| compound | space group | system | method | remark | defect formation energy [eV] |
|---|---|---|---|---|---|
| WMo8 | I4/mmm, no. 139 | neutral interstitial O atom (O(i)), in the tungsten-rich limit, using a cell of 27 atoms | vdW-DF-C09 | doubtful: it includes the strain energy of another functional's geometry | -0.46 |
| orthorhombic PVO4 | Cmcm, no. 63 | neutral P on the vanadium site (P(V)), 36-atom host supercell, chemical potentials taken from the elemental phases | HSE06 | not the ground state; doubtful: it includes the strain energy of another functional's geometry | 6.49 |
| Ga6AlN3P4 | R3m, no. 160 | neutral vacant N site (VN) (site 2 of 3), 56-atom host supercell, chemical potentials taken from the elemental phases | PBEsol | doubtful | 2.27 |
| Ta2SiGe | Pmm2, no. 25 | neutral vacant Si site (VSi), 32-atom host supercell, chemical potentials taken from the elemental phases | PBEsol | - | 2.74 |
| SnPtS3Te | Cm, no. 8 | neutral Te on the Sn site (TeSn) (site 2 of 2), 24-atom host supercell, chemical potentials taken from the elemental phases | optB88-vdW | doubtful: it includes the strain energy of another functional's geometry | 1.61 |
| Y5Ir3 | Cc, no. 9 | neutral vacant Ir site (VIr) (10-fold site), in the yttrium-rich limit, using a cell of 32 atoms | SevenNet-0 (machine-learned potential) | - | 0.02 |
| NiBi2O6 | Pnnm | neutral O vacancy (site 2 of 2), 36-atom cell, from the pure elements | r²SCAN | - | 0.11 |
| In8Te3Se4S | Pm | neutral S-on-Te antisite (site 1 of 3), 32-atom cell, from the pure elements | HSE06+D3(BJ) | doubtful: it includes the strain energy of another functional's geometry | -0.50 |